O vacancy near the SiO2/4H-SiC interface on the polar basal-plane faces, 5.3 Å into the amorphous SiO2 from interface 2, the C face, (000-1), of 4H-SiC against SiO2, at a site bonded to 2 Si; HISS (remark: one site in one model; the same calculation in HSE06 missed its lab check); effective correlation energy U (negative for negative-U behavior), charge state +1 -1.15 eV
N on O's site in amorphous InGaZnO4 of low density (4.75 g/cm³), at an O site originally bonded to Ga at 1.82 Å, In at 2.15 Å, In at 2.16 Å; r2SCAN meta-GGA (remark: a learned potential made the glass; not checked against measurements, and a related check on crystals missed; a single hole may be bound too weakly; one site in one model; the holes would rather be in the valence band); defect correlation energy U_eff 1.11 eV
interstitial O in amorphous Ga-Zn oxide (Ga:Zn = 5:1), at a site where it rests at charge 0 as a peroxide ion, with O bonded to Ga at 1.84 Å, and O bonded to Ga at 1.87 Å, Ga at 1.93 Å; HISS (remark: a learned potential made the glass; not checked against measurements, and a related check on crystals missed; a single hole may be bound too weakly; one site in one model; a lower form of another sort isn't counted); defect correlation energy U_eff -0.67 eV
interstitial O2 molecule in 2:3:1 amorphous In-Ga-Zn oxide (ratio In:Ga:Zn), at a site beside a void where it rests at charge 0 as a triplet O2 molecule, with O bonded to In at 2.56 Å, and O bonded to no metal; HISS (remark: a learned potential made the glass; not checked against measurements, and a related check on crystals missed; one site in one model); defect correlation energy U_eff -0.09 eV
an interstitial O2 molecule in amorphous In-Ga oxide (In:Ga = 1:2), at a site beside a void where it rests at charge 0 as a triplet O2 molecule, with O bonded to no metal, and O bonded to no metal; r2SCAN meta-GGA (remark: a learned potential made the glass; not checked against measurements, and a related check on crystals missed; one site in one model); defect correlation energy U_eff 0.39 eV
O interstitial in an amorphous In-Ga mixed oxide (In:Ga = 1:1 by moles of metal), at a site where it rests at charge 0 as a peroxide ion, with O bonded to In at 2.17 Å, In at 2.19 Å, and O bonded to Ga at 1.96 Å, Ga at 2.20 Å, In at 2.29 Å; DD-PBE0 (remark: a learned potential made the glass; not checked against measurements, and a related check on crystals missed; a single hole may be bound too weakly; one site in one model); defect correlation energy U_eff -1.08 eV
O vacancy near the interface of SiO2 on polar GaN surfaces, 4.1 Å into the amorphous SiO2 from interface 2, the N face, (000-1), of GaN against SiO2, at a site bonded to 2 Si; HISS (remark: one site in one model; the same calculation in HSE06 missed its lab check); effective correlation energy U (negative for negative-U behavior), charge state +1 -0.36 eV
interstitial O2 molecule in a-GaZnO with Ga:Zn = 1:2, at a site beside a void where it rests at charge 0 as a triplet O2 molecule, with O bonded to no metal, and O bonded to no metal; HISS (remark: a learned potential made the glass; not checked against measurements, and a related check on crystals missed; one site in one model); defect correlation energy U_eff -0.10 eV
O-vacancy defect near the interface between HfSiO4 and Si(001), 5.7 Å into the amorphous HfSiO4 from interface 2, the lower (001) face of Si against HfSiO4, at a site bonded to 2 Si; HSE06 hybrid DFT (remark: one site in one model; not converged with the cell's size; a lower structure may be missing; this method missed its lab check); effective correlation energy U (negative for negative-U behavior), charge state +1 -1.46 eV
interstitial hydrogen near the Si(001)/SiO2 interface (model 3), 5.6 Å into the amorphous SiO2 from interface 1, bonded to 1 O at charge +1, bonded to 1 Si at charge -1; TASK (remark: one site in one model; a lower state of another sort isn't counted; its depth differs with its charge; the same calculation in HSE06 missed its lab check); effective correlation energy U (negative for negative-U behavior), charge state 0 -1.49 eV
self-trapped holes (a peroxide at charge +2) in amorphous In-Ga-Zn oxide (In:Ga:Zn = 4:1:1), on atoms within a few Å of an O site at the top of the valence band, originally bonded to In at 2.05 Å, In at 2.11 Å, In at 2.15 Å; HSE06 (relaxed in HSE06) (remark: a learned potential made the glass; not checked against measurements, and a related check on crystals missed; one site in one model); defect correlation energy U_eff -0.17 eV
O vacancy in the near-interface region of a SiO2/Si3N4 heterostructure, 5.1 Å into the amorphous SiO2 from interface 1, at a site bonded to 2 Si; HISS (remark: one site in one model; includes a wider rearrangement of the stack; not converged with the cell's size; the same calculation in HSE06 missed its lab check); effective correlation energy U (negative for negative-U behavior), charge state +1 0.24 eV
amorphous indium gallium zinc oxide (In:Ga:Zn = 2:1:1 in atomic ratio) with interstitial oxygen, at a site where it rests at charge 0 as a peroxide ion, with O bonded to Zn at 2.06 Å, In at 2.18 Å, In at 2.40 Å, and O bonded to In at 2.16 Å, In at 2.19 Å, Zn at 2.28 Å; DD-PBE0 (remark: a learned potential made the glass; not checked against measurements, and a related check on crystals missed; a single hole may be bound too weakly; one site in one model); defect correlation energy U_eff -0.62 eV
N on O's site in amorphous In2O3, at an O site originally bonded to In at 2.02 Å, In at 2.10 Å, In at 2.16 Å; DD-PBE0 (remark: a learned potential made the glass; not checked against measurements, and a related check on crystals missed; a single hole may be bound too weakly; one site in one model); defect correlation energy U_eff 0.61 eV
Ge vacancy near the interface of SiO2 on relaxed Si0.75Ge0.25(001), 7.9 Å into the Si0.75Ge0.25 from interface 1, at a site bonded to 1 Ge + 3 Si; HISS (remark: one site in one model; not converged with the cell's size; the same calculation in HSE06 missed its lab check); effective correlation energy U (negative for negative-U behavior), charge state -1 0.65 eV; effective correlation energy U (negative for negative-U behavior), charge state -2 0.46 eV
O interstitial in amorphous Ga2O3, at a site where it rests at charge 0 as a peroxide ion, with O bonded to Ga at 1.93 Å, Ga at 1.95 Å, and O bonded to Ga at 1.93 Å; HISS (remark: a learned potential made the glass; not checked against measurements, and a related check on crystals missed; a single hole may be bound too weakly; one site in one model); defect correlation energy U_eff -0.43 eV